First-principles data

h-BN [P63/mmc], interstitial Li by DFT-HSE06 => distance from the Li atom to its nearest neighbour, N (charge +1) 2.22 Å, distance from the Li atom to its nearest neighbour, B (charge 0) 2.09 Å